Compound & Space group & Method & Spectral reflectance R(λ) at 450 nm [%] & Spectral reflectance R(λ) at 550 nm [%] & Spectral reflectance R(λ) at 633 nm [%] & Spectral reflectance R(λ) at 650 nm [%] \\
\hline
La2Pt2Sn & P4/mbm & r²SCAN & 47 & 45 & 43 & 44 \\
Y2Ir3AuGa4 & P-4m2 & r²SCAN & 56 & 50 & 55 & 57 \\
Ni6Zn5Sn & Cmmm & r²SCAN & 37 & 52 & 61 & 62 \\
CrNi5Sb & P4/mmm & r²SCAN & 60 & 65 & 68 & 68 \\
K2AgCu2Cl6 & C2/m & r2SCAN+U+rVV10 & 5 & 9 & 8 & 10 \\
Y2Pd5Au5 & C2/m & r²SCAN & 49 & 51 & 54 & 54 \\
VWRhIr & I-4m2 & r²SCAN & 60 & 63 & 61 & 61 \\
Rh2ZrSn & I4/mmm & r²SCAN & 56 & 55 & 50 & 49 \\